First-principles data

Formula; Symmetry; System; Method; Remark; Result
Ag2CdGeO4; I-4, #82; (110)-oriented surface, a half-occupied layer of AgCd termination above O and O; r²SCAN; -; "out-of-plane displacement of outer silver atoms (positive away from the slab centre) -0.50 Å; out-of-plane displacement of outer cadmium atoms (positive away from the slab centre) -0.96 Å"
GdV0.25Ti0.75O3; Pnma, #62; random substitutional alloy; r²SCAN+U; -; ΔHf -3.47 eV per atom
HgBeS2; Pna21, #33; Al_Be, Δμ at the growth limit of lowest defect ΔHf; r²SCAN with HSE06 band edges; -; "defect formation energy at the valence band maximum (q = +1) -1.43 eV; defect formation energy at the valence band maximum (q = 0) 1.12 eV; defect formation energy at the valence band maximum (q = -1) 3.96 eV"
Ga5P3Se3; Pmm2; Ga vacancy, site 1a at 0 0 0; r²SCAN with HSE06 band edges; further charges may be stable; "zero-phonon transition energy for electron capture by the q = +1 defect 1.11 eV; reorganization energy for electron capture by the q = +1 defect 0.50 eV; ⟨ħω⟩ (e⁻ capture, initial q = +1) 17 meV; lower bound on the electron–phonon coupling strength (Huang–Rhys S) for electron capture at defect charge +1 28.9; classical barrier for nonradiative electron capture in the +1 charge state 0.18 eV; luminescence band maximum for radiative capture of an electron by the defect with charge +1 0.61 eV"
Ca3AsN; Pm-3m, #221; (110)-oriented surface, a half-occupied layer of Ca termination above CaAsN; r²SCAN; The ionisation energy lies outside the usual range, so it may be wrong; surface energy γ 0.88 J/m^2
hafnium zirconate; Pc, #7; V_Zr–W_Hf center, ordered alloy phase; HSE; "v_Zr can rearrange into a lower defect; a level of W_Hf–v_Zr may be missing"; "binding energy of the complex for (W_Hf-V_Zr) (q = 0) from W_Hf (q = +2) + V_Zr (q = -2) (isolated defects minus complex) 1.22 eV; binding energy of the complex for (W_Hf-V_Zr) (q = -2) from W_Hf (q = +2) + V_Zr (q = -4) (isolated defects minus complex) 1.82 eV; binding energy of the complex for (W_Hf-V_Zr) (q = -3) from W_Hf (q = +1) + V_Zr (q = -4) (isolated defects minus complex) 1.18 eV; binding energy of the complex for (W_Hf-V_Zr) (q = -4) from W_Hf (q = 0) + V_Zr (q = -4) (isolated defects minus complex) 0.23 eV"
scheelite SrWO4; I41/a; Li on Sr's site, in the growth that favours it most; r²SCAN with HSE06 band edges; -; formation energy (EF = Eg/2) 0.76 eV
HfSiO4; I41/amd; vacancy of O next to a vacancy of O; r²SCAN; -; "metastable E(4+/3+) - E_VBM 3.44 eV; metastable E(3+/2+) - E_VBM 1.35 eV; metastable E(0/-) - E_VBM 5.28 eV; metastable E(-/2-) - E_VBM 5.23 eV"